{"compound": "Ba₆Al₄B₁₄O₃₃", "space_group": "#2", "method": "vdW-DF2", "theoretical band gap [eV]": 4.19}
{"compound": "Cd₄As₂Br₃", "space_group": "#205", "method": "HSEsol", "theoretical band gap [eV]": 1.81}